DFT results

With HSE06 on r2SCAN geometries, we obtain for an O atom (bonded to 3 In; 3.00 Å from the defect) at an O vacancy (charge 0; the missing O was bonded to 4 In; nearest metals In at 2.0 Å, In at 2.0 Å, In at 2.4 Å, In at 2.7 Å and In at 4.0 Å) in amorphous-phase In2O3 (remark: such values missed their lab check; a learned potential made the glass; it may ionize in a larger cell) a ¹⁷O C_Q of 6.40 MHz.

With r2SCAN+rVV10, we obtain for ZnO (wurtzite, P6_3mc) ((0001) layer biaxially strained by +1%) an effective coordination number of zinc of 4.0, a mean interatomic distance from Zn to its bonded neighbors of 1.974 Å, an effective coordination number of oxygen of 4.0 and a mean interatomic distance from O to its bonded neighbors of 1.974 Å.

With HSE, we obtain for O_i in a-InGaZnO4 (at a site where it rests at charge 0 as a peroxide ion, with O bonded to Ga at 1.98 Å, Zn at 2.23 Å, In at 2.25 Å, and O bonded to Ga at 1.97 Å, Zn at 2.43 Å, Fermi level at the conduction band minimum, against ½O2) (remark: a learned potential made the glass; not checked against measurements, and a related check on crystals missed; a single hole may be bound too weakly; one site in one model) an E_f (q = -1) of 0.00 eV.

With ωB97M-V//ωB97X-D3(BJ), we obtain for the gas-phase ion-pair formation e⁻ + C3H8 → nPr⁺ (rearranged) + H⁻ + e⁻ (parent molecule: propane) (remark: not checked against measurements) a thermochemical reaction threshold ΔE(0 K) of 10.61 eV.